First-principles data

When AlIn [Pm-3m] is calculated with DFT-PBE, the formation energy is 0.20 eV/atom. We ran SevenNet-l3i5 (machine-learned potential) on Zn2SiO4 [Fd-3m] and found that its formation energy is -1.90 eV/atom. Experimentally, Zn2SiO4 (willemite, R-3) has a formation enthalpy of -1645 kJ/mol (298 K). When cubic perovskite lead hafnium oxide is calculated with LAK (remark: doubtful: it includes the strain energy of another functional's geometry), the formation energy is -2.92 eV/atom. When VWN2 [Pmm2] is calculated with DFT-PBEsol, the formation energy is -0.91 eV/atom. We ran SCAN on TiSi (titanium monosilicide) [Cmmm] (remark: doubtful: it includes the strain energy of another functional's geometry) and found that its formation energy is -0.51 eV/atom. In experiments on TiSi (Pnma), the formation enthalpy is -159 kJ/mol. When GdSO4Cl [P21/c] is calculated with PBE+U, the formation energy is -2.63 eV/atom. When MnFe2Pt4Pd5 [Pmmm] is calculated with LAK (remark: doubtful: it includes the strain energy of another functional's geometry), the formation energy is -0.25 eV/atom. We ran DFT-PBE on RhCo [R-3m] and found that its formation energy is 0.07 eV/atom. We ran DFT-r2SCAN on Ba2TiSnO6 [P4/mmm] and found that its formation energy is -2.97 eV/atom. When Ni3ZnN [Pm-3m] is calculated with DFT (LDA), the formation energy is -0.32 eV/atom. When Ti4RhAl7 [Pmmm] is calculated with DFT-PBEsol (remark: doubtful: it includes the strain energy of another functional's geometry), the formation energy is -0.48 eV/atom. When Y12Ni6In [Im-3] is calculated with DFT-PBE, the formation energy is -0.37 eV/atom.